DFT results

| Compound | System | Functional | Remark | out-of-plane IR intensity per cell [km/mol] |
|---|---|---|---|---|
| α-cristobalite SiO2(101) with a single-silanol density of 4.9 nm⁻² | band of the Si-O stretch of O bonded to Hf and Si (mixed with the bend of OH bonded to Hf and Si; Hf-O stretch of O bonded to Hf and Si; one mode per cell) at the reacting site before the step O-HfCl(OH)2* + H2O → O-Hf(OH)3* + HCl (earlier: HfCl4 binds at O-H and loses Cl as HCl, then H2O replaces the grafted group's Cl with OH, releasing HCl (twice)), 1.6 nm² surface cell | rev-vdW-DF2 | not checked against measurements | 370 |